Computed values

Formula  Symmetry  Case  Functional  κ_L along c at 300 K (r2SCAN-BTE) [W m-1 K-1]  lab value
rhombohedral Bi2Te3  R-3m, No. 166  temperature: 300, grain: 20  r²SCAN+rVV10  0.75  thermal conductivity = 0.007 W/(cm K) (along c, 298 K)